First-principles data

tetragonal Sc2Au2Zn (P4/mbm) by r2SCAN → mean Bader basin volume V_Bader of Sc 11.1 Å^3, mean Bader basin volume V_Bader of Au 27.3 Å^3, mean Bader basin volume V_Bader of Zn 20.2 Å^3
tetragonal Mg2Pt5ZnSi2 (P4/mbm) by r2SCAN → volume 15.4 Å³/atom
orthorhombic KCaIBr2 (Cmcm) by HSE06 → calculated band gap 4.85 eV
tetragonal Zr2AuZn (I4/mmm) by r2SCAN → G 32.0 GPa, E 88.0 GPa, Poisson coefficient 0.37, density ρ 9.71 g/cm3, incompressibility K 113 GPa, universal anisotropy index A^U 4.5